Calculated properties

With DFT (r2SCAN), we obtain for VCoNiGa [I-4m2] an interband ε2 at 0.5 eV of 17, an interband ε2 at 0.75 eV of 16, an interband ε2 at 1 eV of 16, an interband ε2 at 1.25 eV of 15, an interband ε2 at 1.5 eV of 15 and an interband ε2 at 2 eV of 33.
Calculations on Cs3Rb2PuO6 [C2/m] with r2SCAN shifted to the HSE06 gap yield an index of refraction along a at a wavelength of 589 nm of 1.96, a refractive index along the b axis at 589 nm of 1.97 and an index of refraction at 589 nm for light polarized perpendicular to the ab-plane of 2.00.
With DFT (r2SCAN), we obtain for Y2Pd3AgAl4 [P-4m2] a reflectance (λ = 450 nm) of 47 %, a reflectance (λ = 550 nm) of 59 %, a reflectance (λ = 633 nm) of 71 % and a reflectance (λ = 650 nm) of 73 %.
With hybrid DFT (HSE06), we obtain for TlTaO3 [P-31c] a computed electronic band gap of 2.88 eV.